Computed values

Compound & Space group & Theory & Enthalpy of formation [eV/atom] & experiment \\
\hline
PtGeO$_{4}$ & Fdd2 & r²SCAN & -1.22 & - \\
HfPdGe & F-43m & r²SCAN & -0.78 & - \\
BaCaSi & F$\bar{4}$3m & r²SCAN+rVV10 & -0.42 & - \\
Pb2Se11 & P1 & r²SCAN+rVV10 & -0.17 & - \\
Cs$_{2}$RbVTe$_{4}$ & Pnma & r²SCAN+rVV10 & -0.96 & - \\
LiErHg$_{2}$ & Fm$\bar{3}$m & r²SCAN & -0.50 & - \\
BeW$_{3}$O$_{7}$ & P6$_{3}$ & r²SCANh & -2.17 & - \\
Cu2Te & Fm-3m & r²SCAN & 0.09 & Cu2Te (phase not stated): formation enthalpy -41.8 kJ/mol, or -0.144 eV/atom (298.15 K) \\